Relaxed structures from a DFT study of an adatom of Ga on free-standing monolayer 2H-MoS2

They can include metastable forms and reference structures, such as a clean host or a free molecule. Learned potentials proposed many of the starting structures, and made any amorphous part.

A slab (GaMo36S72, charge -1), relaxed in r2SCAN+rVV10:
109
Lattice="19.0338 0 0 -9.5169 16.4837 0 0 0 19" pbc="T T F"
S 3.175 1.833 7.04
S 6.345 1.832 7.029
S 9.515 1.831 7.021
S 12.686 1.832 7.027
S 15.855 1.833 7.038
S -1.591 4.573 7.037
S 1.588 4.573 7.037
S 4.759 4.578 7.029
S 7.93 4.578 7.02
S 11.101 4.578 7.02
S 14.272 4.578 7.027
S -3.174 7.324 7.024
S -0.001 7.321 7.027
S 3.171 7.324 7.024
S 6.344 7.324 7.021
S 9.515 7.324 7.02
S 12.687 7.324 7.021
S -4.76 10.072 7.024
S -1.588 10.072 7.022
S 1.585 10.072 7.022
S 4.757 10.072 7.023
S 7.93 10.069 7.027
S 11.101 10.07 7.027
S -6.351 12.819 7.037
S -3.177 12.821 7.027
S -0.002 12.82 7.022
S 3.174 12.821 7.026
S 6.349 12.818 7.036
S 9.516 12.813 7.038
S -4.762 15.572 7.037
S -1.588 15.567 7.024
S 1.584 15.567 7.023
S 4.758 15.572 7.036
S -0.001 1.827 7.069
S -7.935 15.568 7.069
S 7.931 15.568 7.067
Mo 3.189 0.018 8.598
Mo 6.35 0 8.581
Mo 9.516 0.001 8.574
Mo 12.68 0 8.58
Mo 15.842 0.018 8.597
Mo 7.933 2.748 8.575
Mo 11.097 2.748 8.575
Mo 1.611 2.752 8.599
Mo 4.765 2.751 8.587
Mo 14.265 2.751 8.586
Mo 17.42 2.751 8.598
Mo -0.001 5.495 8.585
Mo 3.175 5.499 8.581
Mo 6.347 5.495 8.575
Mo 9.515 5.493 8.572
Mo 12.684 5.496 8.575
Mo 15.855 5.498 8.581
Mo -1.587 8.242 8.575
Mo 1.584 8.241 8.575
Mo 4.759 8.24 8.574
Mo 7.929 8.236 8.575
Mo 11.102 8.236 8.575
Mo 14.272 8.239 8.574
Mo -3.172 10.988 8.575
Mo -0.002 10.988 8.573
Mo 3.17 10.987 8.575
Mo 6.341 10.98 8.58
Mo 9.516 10.977 8.586
Mo 12.689 10.981 8.581
Mo -4.758 13.734 8.585
Mo -1.587 13.734 8.575
Mo 1.584 13.735 8.575
Mo 4.755 13.734 8.584
Mo 7.937 13.71 8.597
Mo 11.093 13.71 8.598
Mo 9.515 16.481 8.618
S 6.356 1.833 10.132
S 9.515 1.832 10.127
S 12.674 1.833 10.132
S -1.597 4.593 10.138
S 1.594 4.594 10.139
S 4.766 4.587 10.133
S 7.932 4.579 10.127
S 11.099 4.579 10.126
S 14.264 4.587 10.133
S -3.175 7.331 10.129
S -0.001 7.331 10.13
S 3.173 7.331 10.129
S 6.344 7.324 10.127
S 9.515 7.321 10.126
S 12.686 7.324 10.127
S -4.756 10.068 10.128
S -1.586 10.073 10.127
S 1.584 10.073 10.126
S 4.753 10.068 10.129
S 7.925 10.059 10.132
S 11.105 10.059 10.132
S -6.337 12.803 10.137
S -3.169 12.816 10.129
S -0.001 12.818 10.126
S 3.166 12.816 10.128
S 6.334 12.803 10.137
S -4.741 15.566 10.138
S -1.581 15.565 10.129
S 1.579 15.565 10.129
S 4.738 15.567 10.137
S 3.195 1.844 10.153
S 15.834 1.844 10.152
S -0.001 1.871 10.152
S 9.515 12.79 10.152
S -7.896 15.546 10.152
S 7.891 15.545 10.152
Ga 0 0 11.98

A slab (GaMo36S72, charge -1, net moment 2 μB), relaxed in r2SCAN+rVV10:
109
Lattice="19.0338 0 0 -9.5169 16.4837 0 0 0 19" pbc="T T F"
S 3.178 1.837 7.038
S 6.346 1.835 7.029
S 9.515 1.834 7.023
S 12.685 1.835 7.029
S 15.853 1.837 7.037
S -1.591 4.579 7.036
S 1.588 4.578 7.037
S 4.76 4.581 7.029
S 7.93 4.581 7.023
S 11.1 4.581 7.023
S 14.271 4.582 7.029
S -3.174 7.329 7.025
S -0.001 7.325 7.028
S 3.172 7.328 7.025
S 6.344 7.327 7.023
S 9.516 7.327 7.023
S 12.687 7.328 7.023
S -4.76 10.074 7.026
S -1.588 10.075 7.024
S 1.585 10.075 7.024
S 4.757 10.074 7.025
S 7.93 10.072 7.029
S 11.101 10.072 7.029
S -6.349 12.82 7.037
S -3.176 12.824 7.028
S -0.002 12.822 7.024
S 3.173 12.824 7.028
S 6.347 12.82 7.037
S 9.516 12.814 7.038
S -4.76 15.574 7.037
S -1.587 15.57 7.026
S 1.584 15.57 7.025
S 4.757 15.574 7.036
S -0.001 1.832 7.067
S -7.933 15.57 7.068
S 7.931 15.57 7.067
Mo -0.001 0.002 8.615
Mo 3.191 0.022 8.597
Mo 6.351 0.004 8.582
Mo 9.516 0.004 8.577
Mo 12.68 0.004 8.582
Mo 15.84 0.022 8.597
Mo 1.612 2.756 8.597
Mo 4.767 2.755 8.588
Mo 7.934 2.751 8.577
Mo 11.097 2.751 8.577
Mo 14.264 2.755 8.587
Mo 17.419 2.756 8.597
Mo -0.001 5.5 8.585
Mo 3.176 5.502 8.582
Mo 6.347 5.499 8.577
Mo 9.516 5.496 8.575
Mo 12.684 5.499 8.577
Mo 15.855 5.502 8.582
Mo -1.587 8.245 8.577
Mo 1.584 8.245 8.577
Mo 4.759 8.243 8.576
Mo 7.929 8.239 8.577
Mo 11.102 8.239 8.577
Mo 14.272 8.243 8.577
Mo -3.172 10.991 8.577
Mo -0.001 10.991 8.575
Mo 3.169 10.991 8.577
Mo 6.341 10.983 8.582
Mo 9.516 10.98 8.587
Mo 12.69 10.983 8.582
Mo -4.757 13.736 8.586
Mo -1.587 13.737 8.577
Mo 1.584 13.737 8.577
Mo 4.754 13.737 8.585
Mo 7.937 13.711 8.597
Mo 11.094 13.71 8.597
S 6.356 1.837 10.134
S 9.516 1.834 10.13
S 12.675 1.837 10.133
S -0.001 1.875 10.15
S -1.596 4.597 10.138
S 1.593 4.597 10.138
S 4.766 4.59 10.134
S 7.933 4.582 10.129
S 11.099 4.582 10.129
S 14.265 4.59 10.134
S -3.176 7.334 10.131
S -0.001 7.334 10.131
S 3.173 7.334 10.131
S 6.344 7.327 10.13
S 9.516 7.324 10.129
S 12.687 7.327 10.13
S -4.755 10.07 10.131
S -1.586 10.076 10.129
S 1.583 10.076 10.129
S 4.753 10.07 10.13
S 7.926 10.062 10.134
S 11.105 10.062 10.134
S -6.336 12.806 10.138
S -3.169 12.819 10.132
S -0.001 12.821 10.129
S 3.166 12.82 10.131
S 6.333 12.807 10.138
S -7.896 15.549 10.15
S 7.893 15.549 10.15
S -4.741 15.569 10.138
S -1.581 15.568 10.131
S 1.579 15.568 10.13
S 4.738 15.569 10.137
S 3.196 1.848 10.152
S 15.835 1.848 10.151
S 9.515 12.793 10.152
Ga 0 0 11.977

A slab (GaMo36S72, charge -2, net moment 1 μB), relaxed in r2SCAN+rVV10:
109
Lattice="19.0338 0 0 -9.5169 16.4837 0 0 0 19" pbc="T T F"
S 9.516 1.829 7.046
S 7.931 4.578 7.047
S 11.101 4.578 7.047
S -3.174 7.326 7.05
S 3.173 7.326 7.05
S 6.343 7.325 7.046
S 9.516 7.324 7.047
S 12.689 7.325 7.046
S -4.759 10.071 7.05
S -1.586 10.073 7.048
S 1.585 10.072 7.049
S -0.001 12.819 7.048
S -1.585 15.567 7.05
S 1.584 15.567 7.05
S -0.001 1.831 7.095
S 3.181 1.836 7.06
S 6.346 1.833 7.053
S 12.687 1.833 7.053
S 15.851 1.837 7.059
S -1.589 4.577 7.061
S 1.587 4.577 7.061
S 4.761 4.578 7.053
S 14.272 4.577 7.053
S -0.001 7.323 7.051
S 4.758 10.071 7.05
S 7.932 10.07 7.053
S 11.101 10.07 7.053
S -6.347 12.818 7.061
S -3.175 12.821 7.051
S 3.173 12.821 7.051
S 6.345 12.818 7.062
S 9.517 12.808 7.059
S -7.931 15.566 7.095
S -4.759 15.569 7.061
S 4.757 15.569 7.062
S 7.927 15.566 7.096
Mo 3.196 0.028 8.62
Mo 6.351 0.001 8.604
Mo 9.516 0.002 8.599
Mo 12.682 0.002 8.605
Mo 15.834 0.031 8.62
Mo 7.936 2.745 8.599
Mo 11.097 2.745 8.599
Mo 1.624 2.753 8.62
Mo 4.767 2.751 8.61
Mo 14.267 2.75 8.61
Mo 17.409 2.754 8.62
Mo -0.001 5.502 8.608
Mo 3.178 5.499 8.604
Mo 6.345 5.499 8.599
Mo 9.516 5.493 8.597
Mo 12.686 5.499 8.599
Mo 15.855 5.498 8.604
Mo -1.583 8.241 8.6
Mo 1.582 8.241 8.6
Mo 4.761 8.239 8.599
Mo 7.926 8.236 8.599
Mo 11.106 8.236 8.599
Mo 14.271 8.239 8.599
Mo -3.171 10.991 8.6
Mo -0.001 10.988 8.598
Mo 3.169 10.991 8.6
Mo 6.343 10.981 8.605
Mo 9.516 10.979 8.61
Mo 12.69 10.981 8.604
Mo -4.752 13.731 8.608
Mo -1.589 13.732 8.6
Mo 1.587 13.732 8.6
Mo 4.751 13.732 8.609
Mo 7.944 13.697 8.62
Mo 11.09 13.699 8.62
Mo 9.515 16.482 8.636
S 7.933 4.579 10.148
S 11.099 4.58 10.148
S 9.516 7.321 10.148
S -1.585 10.073 10.149
S 1.583 10.073 10.149
S -0.001 12.817 10.149
S 3.201 1.847 10.176
S 6.356 1.834 10.155
S 9.516 1.83 10.151
S 12.676 1.835 10.155
S 15.832 1.848 10.178
S -0.001 1.876 10.169
S -1.595 4.596 10.159
S 1.593 4.596 10.159
S 4.767 4.586 10.155
S 14.265 4.586 10.155
S -3.176 7.332 10.151
S -0.001 7.331 10.154
S 3.174 7.332 10.151
S 6.344 7.325 10.151
S 12.689 7.325 10.151
S -4.755 10.067 10.151
S 4.754 10.067 10.151
S 7.928 10.059 10.155
S 11.105 10.06 10.155
S -6.333 12.804 10.159
S -3.168 12.816 10.154
S 3.166 12.816 10.154
S 6.332 12.804 10.159
S 9.517 12.786 10.178
S -7.892 15.544 10.169
S 7.889 15.544 10.168
S -4.74 15.564 10.159
S -1.58 15.566 10.151
S 1.579 15.566 10.151
S 4.738 15.565 10.159
Ga 9.508 16.477 11.954

A slab (GaMo36S72, charge -2, net moment 1 μB), relaxed in r2SCAN+rVV10:
109
Lattice="19.0338 0 0 -9.5169 16.4837 0 0 0 19" pbc="T T F"
S 7.931 4.571 7.048
S 6.345 7.317 7.048
S 9.517 7.317 7.048
S 4.76 10.064 7.048
S 7.931 10.064 7.048
S 11.102 10.064 7.048
S -3.173 12.811 7.049
S 0 12.811 7.049
S -1.586 15.56 7.049
S 0 1.823 7.099
S 3.171 1.828 7.065
S 6.345 1.822 7.052
S 9.516 1.822 7.051
S 12.69 1.828 7.065
S 15.862 1.823 7.099
S -1.586 4.57 7.099
S 1.593 4.574 7.064
S 4.762 4.571 7.056
S 11.1 4.571 7.056
S 14.268 4.574 7.064
S -3.176 7.314 7.065
S 0.004 7.314 7.065
S 3.175 7.319 7.056
S 12.686 7.319 7.056
S -4.758 10.065 7.051
S -1.586 10.063 7.054
S 1.586 10.065 7.051
S -6.344 12.812 7.052
S 3.171 12.812 7.051
S 6.344 12.808 7.056
S 9.517 12.808 7.056
S -7.935 15.557 7.065
S -4.76 15.56 7.054
S 1.587 15.56 7.054
S 4.763 15.557 7.065
S 7.931 15.551 7.064
Mo 4.767 2.74 8.606
Mo 7.931 2.741 8.6
Mo 11.094 2.74 8.606
Mo 17.448 2.739 8.643
Mo 1.608 2.764 8.624
Mo 14.254 2.764 8.623
Mo 0.033 5.492 8.624
Mo 3.181 5.491 8.612
Mo 6.35 5.487 8.601
Mo 9.511 5.487 8.601
Mo 12.68 5.491 8.612
Mo 15.828 5.492 8.624
Mo -1.586 8.239 8.61
Mo 1.591 8.24 8.606
Mo 4.763 8.237 8.601
Mo 7.931 8.233 8.598
Mo 11.099 8.237 8.601
Mo 14.27 8.24 8.606
Mo -3.17 10.982 8.601
Mo -0.002 10.982 8.601
Mo 3.175 10.979 8.6
Mo 6.343 10.974 8.601
Mo 9.518 10.974 8.601
Mo 12.686 10.979 8.6
Mo -4.756 13.728 8.601
Mo -1.586 13.728 8.599
Mo 1.584 13.728 8.601
Mo 4.755 13.719 8.606
Mo 7.931 13.718 8.612
Mo 11.106 13.719 8.606
Mo 6.356 16.443 8.623
Mo 9.506 16.443 8.624
Mo -6.339 16.472 8.611
Mo -3.172 16.472 8.601
Mo -0.001 16.472 8.601
Mo 3.167 16.472 8.61
S 0.042 1.799 10.174
S 3.192 1.823 10.161
S 6.351 1.82 10.153
S 9.51 1.82 10.153
S 12.669 1.823 10.16
S 15.82 1.798 10.174
S -1.586 4.618 10.174
S 1.614 4.586 10.178
S 4.773 4.573 10.156
S 7.931 4.571 10.152
S 11.088 4.573 10.156
S 14.248 4.586 10.178
S -3.182 7.334 10.161
S 0.01 7.334 10.16
S 3.182 7.328 10.156
S 6.347 7.319 10.15
S 9.514 7.319 10.15
S 12.679 7.328 10.156
S -4.76 10.071 10.153
S -1.586 10.072 10.154
S 1.587 10.071 10.152
S 4.76 10.064 10.152
S 7.931 10.061 10.15
S 11.102 10.064 10.152
S -6.339 12.807 10.153
S -3.171 12.812 10.151
S -0.001 12.812 10.151
S 3.167 12.807 10.152
S 6.34 12.798 10.156
S 9.521 12.798 10.156
S -7.921 15.542 10.161
S 4.749 15.542 10.161
S 7.931 15.528 10.178
S -4.752 15.555 10.154
S -1.586 15.558 10.151
S 1.579 15.555 10.154
Ga 17.448 2.738 11.952

A slab (GaMo36S72, charge +1), relaxed in rev-vdW-DF2:
109
Lattice="19.0201 0 0 -9.5101 16.4719 0 0 0 19" pbc="T T F"
S 0 1.825 6.939
S 3.172 1.831 6.915
S 6.34 1.832 6.903
S 9.511 1.832 6.897
S 12.681 1.833 6.903
S 15.85 1.832 6.915
S -1.588 4.57 6.912
S 1.588 4.57 6.912
S 4.756 4.575 6.903
S 7.926 4.576 6.896
S 11.095 4.576 6.896
S 14.264 4.575 6.903
S -3.171 7.32 6.9
S 0 7.316 6.903
S 3.171 7.319 6.9
S 6.341 7.32 6.897
S 9.51 7.32 6.896
S 12.679 7.321 6.897
S -4.758 10.067 6.9
S -1.586 10.066 6.898
S 1.586 10.066 6.898
S 4.757 10.067 6.9
S 7.926 10.065 6.903
S 11.093 10.065 6.903
S -6.347 12.813 6.912
S -3.175 12.815 6.903
S 0 12.814 6.898
S 3.176 12.815 6.902
S 6.347 12.813 6.911
S 9.51 12.809 6.915
S -7.931 15.56 6.939
S -4.759 15.563 6.912
S -1.586 15.56 6.9
S 1.587 15.559 6.899
S 4.761 15.563 6.912
S 7.931 15.56 6.938
Mo 0 0 8.511
Mo 3.18 0.012 8.49
Mo 6.344 0.003 8.473
Mo 9.511 0.003 8.467
Mo 12.677 0.003 8.473
Mo 15.841 0.012 8.49
Mo 1.601 2.749 8.49
Mo 4.762 2.75 8.478
Mo 7.928 2.748 8.467
Mo 11.093 2.748 8.467
Mo 17.421 2.749 8.491
Mo 14.259 2.75 8.478
Mo 0 5.488 8.477
Mo 3.175 5.493 8.473
Mo 6.343 5.491 8.467
Mo 9.51 5.49 8.465
Mo 12.677 5.492 8.467
Mo 15.846 5.493 8.473
Mo -1.586 8.236 8.468
Mo 1.586 8.236 8.467
Mo 4.757 8.235 8.467
Mo 7.925 8.233 8.467
Mo 11.094 8.233 8.467
Mo 14.263 8.236 8.467
Mo -3.172 10.982 8.468
Mo 0 10.982 8.465
Mo 3.171 10.982 8.467
Mo 6.34 10.977 8.473
Mo 9.509 10.973 8.479
Mo 12.679 10.977 8.473
Mo -4.758 13.728 8.477
Mo -1.585 13.729 8.468
Mo 1.586 13.729 8.467
Mo 4.758 13.729 8.477
Mo 7.93 13.712 8.49
Mo 11.09 13.712 8.49
S 6.351 1.834 10.041
S 9.511 1.832 10.035
S 12.67 1.834 10.041
S -1.593 4.59 10.047
S 1.593 4.589 10.047
S 4.764 4.584 10.041
S 7.928 4.577 10.035
S 11.092 4.577 10.035
S 14.256 4.584 10.041
S -3.173 7.326 10.037
S 0 7.325 10.038
S 3.173 7.326 10.037
S 6.341 7.32 10.035
S 9.51 7.317 10.035
S 12.678 7.32 10.036
S -4.753 10.062 10.037
S -1.585 10.067 10.034
S 1.585 10.067 10.034
S 4.752 10.062 10.037
S 7.922 10.054 10.041
S 11.097 10.054 10.042
S -6.332 12.798 10.047
S -3.167 12.811 10.038
S 0.001 12.812 10.034
S 3.167 12.811 10.037
S 6.332 12.798 10.047
S -4.739 15.558 10.047
S -1.58 15.558 10.037
S 1.581 15.557 10.037
S 4.74 15.558 10.047
S 3.191 1.842 10.058
S 15.83 1.843 10.058
S 0.001 1.863 10.062
S 9.51 12.788 10.058
S -7.897 15.54 10.061
S 7.897 15.541 10.061
Ga 0 0.001 12.104

A slab (GaMo36S72, net moment 1 μB), relaxed in rev-vdW-DF2:
109
Lattice="19.0201 0 0 -9.5101 16.4719 0 0 0 19" pbc="T T F"
S 9.51 1.831 6.945
S 7.925 4.575 6.945
S 11.095 4.576 6.945
S -3.171 7.321 6.947
S 3.17 7.32 6.947
S 6.341 7.319 6.945
S 9.509 7.32 6.945
S 12.678 7.32 6.946
S -4.757 10.066 6.948
S -1.587 10.066 6.947
S 1.585 10.066 6.946
S 4.755 10.066 6.947
S 0 12.813 6.947
S -1.585 15.557 6.948
S 1.585 15.557 6.947
S 0.001 1.829 6.984
S 3.175 1.832 6.958
S 6.342 1.83 6.951
S 12.679 1.831 6.951
S 15.847 1.833 6.958
S -1.588 4.573 6.957
S 1.588 4.572 6.958
S 4.757 4.576 6.951
S 14.263 4.576 6.951
S -0.001 7.319 6.95
S 7.925 10.063 6.951
S 11.094 10.064 6.951
S -6.345 12.81 6.958
S -3.173 12.812 6.951
S 3.172 12.813 6.95
S 6.344 12.811 6.957
S 9.509 12.807 6.958
S -7.928 15.558 6.984
S -4.757 15.561 6.958
S 4.757 15.562 6.957
S 7.929 15.559 6.984
Mo 3.185 0.016 8.532
Mo 6.346 0 8.518
Mo 9.51 0.002 8.513
Mo 12.675 0.001 8.517
Mo 15.836 0.017 8.531
Mo 4.762 2.749 8.522
Mo 7.929 2.747 8.513
Mo 11.092 2.747 8.513
Mo 14.259 2.749 8.522
Mo 1.608 2.75 8.531
Mo 17.414 2.751 8.531
Mo -3.174 5.495 8.518
Mo 0 5.493 8.521
Mo 3.174 5.495 8.518
Mo 6.344 5.491 8.513
Mo 9.51 5.49 8.512
Mo 12.676 5.492 8.513
Mo -1.586 8.237 8.514
Mo 1.585 8.237 8.513
Mo 4.756 8.235 8.513
Mo 7.925 8.231 8.513
Mo 11.094 8.232 8.514
Mo 14.262 8.235 8.513
Mo -3.171 10.98 8.514
Mo 0 10.981 8.512
Mo 3.169 10.981 8.514
Mo 6.337 10.976 8.518
Mo 9.509 10.973 8.523
Mo 12.681 10.975 8.519
Mo -4.755 13.725 8.522
Mo -1.585 13.726 8.514
Mo 1.584 13.727 8.514
Mo 4.754 13.726 8.521
Mo 7.931 13.705 8.531
Mo 11.087 13.705 8.531
Mo 0.001 0.002 8.551
S 3.193 1.842 10.1
S 6.352 1.832 10.084
S 9.51 1.832 10.08
S 12.669 1.833 10.083
S 15.829 1.843 10.1
S 0.001 1.871 10.099
S -1.594 4.59 10.088
S 1.594 4.59 10.088
S 4.763 4.584 10.083
S 7.927 4.576 10.08
S 11.093 4.577 10.08
S 14.257 4.584 10.083
S -3.172 7.326 10.081
S -0.001 7.327 10.081
S 3.171 7.326 10.081
S 6.341 7.319 10.079
S 9.509 7.317 10.08
S 12.678 7.319 10.08
S -4.753 10.062 10.082
S -1.585 10.066 10.08
S 1.584 10.067 10.079
S 4.751 10.062 10.081
S 7.921 10.055 10.084
S 11.097 10.055 10.084
S -6.334 12.797 10.088
S -3.166 12.809 10.082
S 0 12.811 10.08
S 3.165 12.809 10.081
S 6.332 12.797 10.088
S 9.509 12.787 10.1
S -7.891 15.537 10.098
S 7.891 15.538 10.097
S -4.739 15.557 10.088
S -1.58 15.556 10.081
S 1.58 15.556 10.081
S 4.74 15.558 10.087
Ga 19.018 -0.001 12.055
